Calculated properties

r2SCAN on r2SCAN+rVV10 geometries predicts that a surface Hf atom (bonded to 3 O, 3 F and H, and to C and Zn of the adsorbate; 2.6 Å below the adsorbate-free surface's top heavy atom) beside intact adsorbed ZnEt2 on F-terminated amorphous HfO2 (6.7 F nm⁻²) (θ = 0.84 nm⁻²) (remark: one small patch, and a learned potential made the glass; the surface is metastable, as it has a lower form; a bond of the surface opens) has a ground-state Bader charge of Hf of 2.64 e and a Bader charge of Hf with the core hole (hole charge included) of 2.75 e.